Relaxed structures from a DFT study of CHCHCC adsorbed on Al-terminated Ni2Al3(10-11)

They can include metastable forms and reference structures, such as a clean host or a free molecule. Learned potentials proposed many of the starting structures, and made any amorphous part.

A slab (Al60C4H2Ni30), relaxed in rev-vdW-DF2 with the first 50 atoms held:
96
Lattice="11.7163 0 0 -5.5533 10.3166 0 0 0 25" pbc="T T F"
Al 5.361 1.13 6
Al 1.908 3.193 6
Al -1.546 5.256 6
Al 6.716 7.32 6
Al 3.262 9.383 6
Al 2.685 0.572 6.107
Al 8.154 1.882 6.054
Al -0.769 2.635 6.107
Al 4.7 3.946 6.054
Al 7.493 4.698 6.107
Al 1.246 6.009 6.054
Al 4.039 6.762 6.107
Al -2.208 8.072 6.054
Al 0.585 8.825 6.107
Al 6.055 10.136 6.054
Ni 9.837 0.777 7.418
Ni 6.383 2.841 7.418
Ni 2.929 4.904 7.418
Ni -0.524 6.967 7.418
Ni -3.978 9.031 7.418
Ni 7.162 0.221 7.528
Ni 3.708 2.284 7.528
Ni 0.254 4.348 7.528
Ni -3.2 6.411 7.528
Ni 5.063 8.474 7.528
Al 2.598 0.427 8.839
Al -0.856 2.49 8.839
Al 7.407 4.553 8.839
Al 3.953 6.617 8.839
Al 0.499 8.68 8.839
Al 5.391 1.179 8.892
Al 8.184 1.932 8.946
Al 1.937 3.243 8.892
Al 4.73 3.995 8.946
Al -1.517 5.306 8.892
Al 1.276 6.059 8.946
Al 6.746 7.369 8.892
Al -2.178 8.122 8.946
Al 3.292 9.433 8.892
Al 6.085 10.185 8.946
Ni 7.074 0.074 10.257
Ni 3.62 2.138 10.257
Ni 0.166 4.201 10.257
Ni -3.287 6.264 10.257
Ni 4.975 8.328 10.257
Ni 0.945 1.582 10.366
Ni 9.207 3.645 10.366
Ni 5.753 5.708 10.366
Ni 2.299 7.771 10.366
Ni -1.155 9.835 10.366
Al 1.186 5.939 11.644
Al 8.125 1.79 11.666
Al -0.838 2.484 11.712
Al 4.647 3.853 11.659
Al 7.433 4.583 11.717
Al 3.951 6.627 11.691
Al 6.751 7.427 11.74
Al -2.286 7.961 11.69
Al 0.515 8.696 11.699
Al 6.005 10.059 11.656
Al 2.606 0.497 11.766
Al 5.444 1.216 11.752
Al 1.943 3.299 11.768
Al -1.483 5.337 11.771
Al 3.319 9.457 11.835
Ni -1.274 9.682 13.011
Ni 5.66 5.566 13.137
Ni 6.43 2.956 13.232
Ni 9.113 3.47 13.22
Ni 2.184 7.572 13.214
Ni -3.934 9.092 13.209
Ni 9.903 0.872 13.28
Ni 0.866 1.357 13.294
Ni 2.987 4.988 13.265
Ni -0.503 7.064 13.281
Al 5.161 1.262 14.392
Al -0.644 2.792 14.431
Al 2.119 3.029 14.441
Al 1.029 5.626 14.382
Al 4.121 6.89 14.419
Al 6.813 7.276 14.421
Al 0.563 8.902 14.407
Al 5.867 9.817 14.432
Al 8 1.683 14.481
Al 4.65 3.857 14.5
Al 7.479 4.711 14.507
Al -1.662 5.341 14.478
Al 3.174 9.407 14.606
Al -2.242 8.052 14.686
Al 2.682 0.311 14.778
C 7.199 0.117 15.449
C 5.831 0.093 15.874
C -2.04 9.416 16.24
C -0.593 9.502 16.506
H -2.633 9.128 17.123
H -0.177 8.838 17.285

A slab (Al60C4H2Ni30), relaxed in rev-vdW-DF2 with the first 50 atoms held:
96
Lattice="11.7163 0 0 -5.5533 10.3166 0 0 0 25" pbc="T T F"
Al 5.361 1.13 6
Al 1.908 3.193 6
Al -1.546 5.256 6
Al 6.716 7.32 6
Al 3.262 9.383 6
Al 2.685 0.572 6.107
Al 8.154 1.882 6.054
Al -0.769 2.635 6.107
Al 4.7 3.946 6.054
Al 7.493 4.698 6.107
Al 1.246 6.009 6.054
Al 4.039 6.762 6.107
Al -2.208 8.072 6.054
Al 0.585 8.825 6.107
Al 6.055 10.136 6.054
Ni 9.837 0.777 7.418
Ni 6.383 2.841 7.418
Ni 2.929 4.904 7.418
Ni -0.524 6.967 7.418
Ni -3.978 9.031 7.418
Ni 7.162 0.221 7.528
Ni 3.708 2.284 7.528
Ni 0.254 4.348 7.528
Ni -3.2 6.411 7.528
Ni 5.063 8.474 7.528
Al 2.598 0.427 8.839
Al -0.856 2.49 8.839
Al 7.407 4.553 8.839
Al 3.953 6.617 8.839
Al 0.499 8.68 8.839
Al 5.391 1.179 8.892
Al 8.184 1.932 8.946
Al 1.937 3.243 8.892
Al 4.73 3.995 8.946
Al -1.517 5.306 8.892
Al 1.276 6.059 8.946
Al 6.746 7.369 8.892
Al -2.178 8.122 8.946
Al 3.292 9.433 8.892
Al 6.085 10.185 8.946
Ni 7.074 0.074 10.257
Ni 3.62 2.138 10.257
Ni 0.166 4.201 10.257
Ni -3.287 6.264 10.257
Ni 4.975 8.328 10.257
Ni 0.945 1.582 10.366
Ni 9.207 3.645 10.366
Ni 5.753 5.708 10.366
Ni 2.299 7.771 10.366
Ni -1.155 9.835 10.366
Al 1.187 5.941 11.635
Al 6.02 10.064 11.643
Al 2.604 0.481 11.742
Al 5.428 1.237 11.722
Al 8.112 1.781 11.696
Al -0.84 2.497 11.707
Al 4.652 3.866 11.652
Al 7.429 4.597 11.731
Al 3.961 6.62 11.694
Al -2.291 7.961 11.705
Al 0.531 8.716 11.732
Al 1.945 3.299 11.778
Al -1.486 5.333 11.761
Al 6.749 7.425 11.754
Al 3.342 9.467 11.788
Ni -1.249 9.692 13.017
Ni 6.453 2.93 13.221
Ni 9.102 3.489 13.209
Ni 5.648 5.543 13.206
Ni 2.206 7.568 13.205
Ni -3.92 9.11 13.221
Ni 9.901 0.892 13.263
Ni 0.844 1.385 13.253
Ni 3.002 4.995 13.273
Ni -0.553 7.036 13.258
Al 5.487 1.033 14.368
Al -0.686 2.798 14.436
Al 4.582 3.637 14.433
Al 1.008 5.644 14.361
Al 4.157 6.947 14.416
Al 6.917 7.256 14.428
Al 5.85 9.796 14.394
Al 1.992 3.118 14.473
Al 7.437 4.667 14.545
Al -1.748 5.402 14.466
Al 0.552 8.658 14.487
Al 3.139 9.479 14.495
Al 2.736 0.513 14.628
Al 8.092 1.789 14.625
Al -2.204 8.252 14.82
C 7.235 0.224 15.476
C 0.446 9.967 15.937
C -2.058 9.744 16.244
C 4.797 0.064 16.538
H -2.748 9.745 17.103
H 4.822 0.87 17.292

A slab (Al60C4H2Ni30), relaxed in rev-vdW-DF2 with the first 50 atoms held:
96
Lattice="11.7163 0 0 -5.5533 10.3166 0 0 0 25" pbc="T T F"
Al 5.361 1.13 6
Al 1.908 3.193 6
Al -1.546 5.256 6
Al 6.716 7.32 6
Al 3.262 9.383 6
Al 2.685 0.572 6.107
Al 8.154 1.882 6.054
Al -0.769 2.635 6.107
Al 4.7 3.946 6.054
Al 7.493 4.698 6.107
Al 1.246 6.009 6.054
Al 4.039 6.762 6.107
Al -2.208 8.072 6.054
Al 0.585 8.825 6.107
Al 6.055 10.136 6.054
Ni 9.837 0.777 7.418
Ni 6.383 2.841 7.418
Ni 2.929 4.904 7.418
Ni -0.524 6.967 7.418
Ni -3.978 9.031 7.418
Ni 7.162 0.221 7.528
Ni 3.708 2.284 7.528
Ni 0.254 4.348 7.528
Ni -3.2 6.411 7.528
Ni 5.063 8.474 7.528
Al 2.598 0.427 8.839
Al -0.856 2.49 8.839
Al 7.407 4.553 8.839
Al 3.953 6.617 8.839
Al 0.499 8.68 8.839
Al 5.391 1.179 8.892
Al 8.184 1.932 8.946
Al 1.937 3.243 8.892
Al 4.73 3.995 8.946
Al -1.517 5.306 8.892
Al 1.276 6.059 8.946
Al 6.746 7.369 8.892
Al -2.178 8.122 8.946
Al 3.292 9.433 8.892
Al 6.085 10.185 8.946
Ni 7.074 0.074 10.257
Ni 3.62 2.138 10.257
Ni 0.166 4.201 10.257
Ni -3.287 6.264 10.257
Ni 4.975 8.328 10.257
Ni 0.945 1.582 10.366
Ni 9.207 3.645 10.366
Ni 5.753 5.708 10.366
Ni 2.299 7.771 10.366
Ni -1.155 9.835 10.366
Al 8.109 1.793 11.634
Al 1.197 5.931 11.63
Al 6.009 10.045 11.645
Al 2.647 0.488 11.733
Al 5.441 1.22 11.742
Al -0.865 2.491 11.691
Al 4.639 3.861 11.666
Al 7.427 4.587 11.737
Al 6.775 7.444 11.717
Al -2.258 7.963 11.678
Al 0.508 8.687 11.7
Al 1.947 3.298 11.754
Al -1.487 5.332 11.77
Al 3.976 6.668 11.753
Al 3.302 9.444 11.855
Ni 0.875 1.444 13.137
Ni -3.878 9.11 13.103
Ni -1.228 9.672 13.14
Ni 9.067 3.442 13.211
Ni 5.647 5.57 13.209
Ni 2.172 7.554 13.201
Ni 9.841 0.87 13.276
Ni 6.419 2.912 13.263
Ni 2.962 4.955 13.26
Ni -0.497 7.053 13.291
Al 5.203 1.163 14.427
Al 7.923 1.507 14.414
Al -0.673 2.804 14.392
Al 0.994 5.611 14.38
Al 6.916 7.257 14.367
Al 0.673 8.947 14.427
Al 5.959 10.122 14.389
Al 2.028 3.063 14.455
Al 4.615 3.782 14.496
Al -1.715 5.321 14.455
Al 2.615 0.405 14.633
Al 7.462 4.669 14.555
Al 3.982 6.661 14.568
Al -2.175 8.001 14.684
Al 3.324 9.273 14.693
C -3.735 8.959 15.399
C 6.543 8.858 15.735
C 4.239 7.988 16.068
C 5.662 8.037 16.435
H 3.567 7.717 16.901
H 6.019 7.393 17.258

A slab (Al60C4H2Ni30), relaxed in rev-vdW-DF2 with the first 50 atoms held:
96
Lattice="11.7163 0 0 -5.5533 10.3166 0 0 0 25" pbc="T T F"
Al 5.361 1.13 6
Al 1.908 3.193 6
Al -1.546 5.256 6
Al 6.716 7.32 6
Al 3.262 9.383 6
Al 2.685 0.572 6.107
Al 8.154 1.882 6.054
Al -0.769 2.635 6.107
Al 4.7 3.946 6.054
Al 7.493 4.698 6.107
Al 1.246 6.009 6.054
Al 4.039 6.762 6.107
Al -2.208 8.072 6.054
Al 0.585 8.825 6.107
Al 6.055 10.136 6.054
Ni 9.837 0.777 7.418
Ni 6.383 2.841 7.418
Ni 2.929 4.904 7.418
Ni -0.524 6.967 7.418
Ni -3.978 9.031 7.418
Ni 7.162 0.221 7.528
Ni 3.708 2.284 7.528
Ni 0.254 4.348 7.528
Ni -3.2 6.411 7.528
Ni 5.063 8.474 7.528
Al 2.598 0.427 8.839
Al -0.856 2.49 8.839
Al 7.407 4.553 8.839
Al 3.953 6.617 8.839
Al 0.499 8.68 8.839
Al 5.391 1.179 8.892
Al 8.184 1.932 8.946
Al 1.937 3.243 8.892
Al 4.73 3.995 8.946
Al -1.517 5.306 8.892
Al 1.276 6.059 8.946
Al 6.746 7.369 8.892
Al -2.178 8.122 8.946
Al 3.292 9.433 8.892
Al 6.085 10.185 8.946
Ni 7.074 0.074 10.257
Ni 3.62 2.138 10.257
Ni 0.166 4.201 10.257
Ni -3.287 6.264 10.257
Ni 4.975 8.328 10.257
Ni 0.945 1.582 10.366
Ni 9.207 3.645 10.366
Ni 5.753 5.708 10.366
Ni 2.299 7.771 10.366
Ni -1.155 9.835 10.366
Al 1.205 5.933 11.634
Al 5.992 10.056 11.635
Al 2.622 0.465 11.743
Al 5.44 1.228 11.736
Al 8.089 1.798 11.667
Al -0.856 2.487 11.696
Al 4.638 3.845 11.669
Al 7.445 4.609 11.736
Al 3.958 6.636 11.696
Al 6.757 7.425 11.736
Al -2.249 7.975 11.652
Al 1.948 3.289 11.754
Al -1.465 5.348 11.761
Al 0.534 8.732 11.763
Al 3.303 9.464 11.826
Ni 6.408 2.962 13.138
Ni 5.672 5.566 13.108
Ni 0.835 1.381 13.185
Ni 9.136 3.518 13.155
Ni 2.178 7.566 13.194
Ni -3.956 9.074 13.231
Ni -1.27 9.631 13.198
Ni 9.867 0.867 13.308
Ni 3.004 4.965 13.272
Ni -0.454 7.046 13.296
Al 5.029 1.241 14.359
Al -0.635 2.787 14.412
Al 2.156 3.026 14.421
Al 1.068 5.612 14.395
Al 4.096 6.83 14.422
Al 6.753 7.238 14.426
Al 5.875 9.844 14.424
Al 8.098 1.863 14.479
Al -1.621 5.281 14.463
Al -2.342 7.858 14.47
Al 2.573 0.436 14.587
Al 4.693 3.974 14.632
Al 0.573 8.857 14.591
Al 3.256 9.346 14.587
Al 7.464 4.633 14.663
C 6.336 3.132 15.412
C 6.359 1.699 15.727
C 1.789 9.705 15.972
C 7.304 0.841 16.308
H 2.011 9.051 16.834
H 7.994 1.216 17.086
